Computed values

Formula, Space group, System, Functional, Remark, Theoretical widest gap near the Fermi level [eV], Theoretical gap between filled and empty levels [eV]
BeZnS2, Pna21, -, HSE06, -, 4.662, 4.662
Mg5Zn3O8, P2/m, "Sb substituting for Mg (site 2 of 3), 1 in 10", HSE06, "doubtful: a missing or small moment may come from starting with too little spin, or none", 2.006, 0.000